Compound & Symmetry & System & Functional & Remark & Result \\
\hline
HgZrV2O8 & I-4 & - & DFT-r2SCAN & - & formation energy -2.45 eV/atom \\
cesium strontium chloride (CsSrCl$_3$) & Cmcm, #63 & - & DFT-HSE06 & - & calculated least direct gap 6.80 eV \\
YAlGeO$_5$ & Pbam, #55 & - & an optimally tuned hybrid (PBE-based, with a spin-orbit correction) & - & calculated excess of the least direct gap over the band gap, by the optimally tuned hybrid 0.00 eV \\
ilmenite-type sodium metaniobate & - & - & DFT-r2SCAN & - & highest vibration at Γ, without the longitudinal shift 795 cm⁻¹; strongest Raman line between 120 and 400 cm⁻¹ 286 cm⁻¹; scattering efficiency of the strongest Raman line between 120 and 400 cm⁻¹ 92.8 10⁻⁹ per cm and steradian; scattering efficiency of all the Raman lines between 120 and 400 cm⁻¹, longitudinal ones aside 283.9 10⁻⁹ per cm and steradian; share of the strongest Raman line between 120 and 400 cm⁻¹ in the spectrum's area 10 % \\
RaB$_2$S$_4$ & P4/n, #85 & - & r2SCAN+rVV10 & - & volume 21.4 Å³/atom \\
Lu$_4$RhI$_5$ & C2/m, #12 & - & r2SCAN+rVV10 & - & formation energy -1.22 eV/atom \\
Rb$_2$GaBrF$_4$ & P4/mmm, #123 & - & r2SCAN+rVV10 & - & magnetic moment 0.00 μB/atom \\
Al$_3$BC & P6$_3$/mmc, #194 & - & r2SCAN+rVV10 & - & hole mass in the heaviest direction 3.76 mₑ; holes' distance to the next band at their edge 0.00 eV; electrons' least distance to the next band, among the states near their edge 0.28 eV; holes' least distance to the next band, among the states near their edge 0.00 eV; limited density-of-states mass of the electrons 0.66 mₑ \\
half-Heusler TiPdSb & - & - & DFT-r2SCAN & - & share of sunlight that a flat surface absorbs 57 %; plasmonic quality −ε1/ε2 at 633 nm 0.00; reflectance at 633 nm 44 %; transmittance of daylight through a film 10 nm thick 24 %; contrast of the reflectance between polarisations at 633 nm 1 points; ratio of the second-greatest to the greatest of the three principal plasma energies 1 \\
Tl2CdAs2Te5 & R3m & - & r2SCANh & - & volume 31.8 Å³/atom \\
KLiS & P4/nmm, #129 & gap: G0W0 & the Bethe-Salpeter equation (on r2SCAN's bands, from G0W0's gap) & - & calculated photon energy of the first bright exciton (counted from G0W0's gap) 4.86 eV \\
Mg$_4$As$_2$Se & R$\bar{3}$m, #166 & - & r2SCAN, of the electrons alone, at long wavelengths & - & birefringence 0.074; refractive index 2.778 \\
ZrBeB & P6$_3$/mmc, #194 & - & r2SCAN with the coupling to phonons & - & Sommerfeld coefficient γ in r2SCAN 3.72 mJ/(mol K²) \\
Ir$_2$PtBe$_4$ & I4/mmm, #139 & - & r2SCAN+rVV10 & - & spin polarisation of the current, negative for the minority spin 0.0 %; root-mean-square Fermi velocity 8.05 10⁵ m/s; lowest plasma frequency of any direction 3.11 eV; resistivity times mean free path 11.1 10⁻¹⁶ Ω m²; resistivity times mean free path, along the best axis 8.1 10⁻¹⁶ Ω m²; resistivity times mean free path, along the worst axis 42.0 10⁻¹⁶ Ω m² \\
ScGa3O6 & R3 & - & DFT-r2SCAN & - & hole mass in the heaviest direction 3.39 mₑ; holes' distance to the next band at their edge 0.20 eV; electrons' least distance to the next band, among the states near their edge 1.77 eV; holes' least distance to the next band, among the states near their edge 0.03 eV; distance from the electrons' edge to the other spin's 0.00 eV; distance from the holes' edge to the other spin's 0.00 eV \\
AlMoO$_4$ & C2/m, #12 & - & r2SCAN+D4 & - & formation energy -2.66 eV/atom \\
Li$_2$Sn$_5$ & P4/mbm, #127 & wavelength: 633, thickness: 10 & r2SCAN+rVV10, from the optical spectrum & - & plasma energy of the free electrons 7.70 eV \\
W$_3$Se$_2$S$_4$ & P$\bar{6}$2m, #189 & - & DFT-HSE06 & - & calculated band gap 1.84 eV \\
Mg$_2$AlB$_6$ & P6/mmm, #191 & - & DFT-r2SCAN & - & share of sunlight that a flat surface absorbs 38 %; plasmonic quality −ε1/ε2 at 555 nm 0.00; reflectance at 555 nm 39 %; transmittance of daylight through a film 10 nm thick 55 %; contrast of the reflectance between polarisations at 555 nm 29 points; ratio of the second-greatest to the greatest of the three principal plasma energies 1 \\
TlPb$_6$S$_7$ & R$\bar{3}$, #148 & - & DFT-PBEsol & - & magnetic moment 0.00 μB/atom \\
La$_2$RhBi$_4$ & P$\bar{4}$m2, #115 & - & r2SCAN+rVV10 & - & formation energy -0.77 eV/atom \\
Ca$_6$Ti$_5$GeO$_{18}$ & P2$_1$, #4 & - & DFT-r2SCAN & without LO-TO splitting & highest zone-center phonon 819 cm-1 \\
NaSr$_3$N & P6$_3$/mmc, #194 & - & DFT-r2SCAN & - & resistivity at 300 K of a square wire 8 nm wide in r2SCAN 38.1 μΩ cm \\
KTiF$_5$ & C2/m, #12 & - & DFT-r2SCAN & - & volume 14.9 Å³/atom \\
PmTaO$_4$ & C2/c, #15 & - & DFT-r2SCAN & - & volume 13.1 Å³/atom \\
SrAuGe$_3$ & I4mm, #107 & - & PBEsol with the coupling to phonons & - & Sommerfeld coefficient γ 4.55 mJ/(mol K²) \\
KLaF4 & P4/mmm & - & DFT-r2SCAN & - & density 4.11 g/cm³; energy above competing phases 19 meV/atom; cohesive energy 5.39 eV/atom \\
Cr3NiH4 & P4/mmm & - & DFT-r2SCAN & - & formation energy 0.03 eV/atom \\
Ca$_2$Cu$_2$I & P6$_3$/mmc, #194 & - & DFT-r2SCAN & - & volume 25.8 Å³/atom \\
ZnTiMoO$_6$ & R3, #146 & - & DFT-r2SCAN & - & calculated band gap 2.73 eV \\
Ba2Zn3Bi4 & P4mm & - & r2SCAN+rVV10 & - & formation energy -0.53 eV/atom \\
Mg2CoH5 & I4mm & - & DFT-r2SCAN & - & calculated Kane energy of the transition across the least direct gap 0.74 eV; calculated height of the onset of absorption above the band gap 1.40 eV \\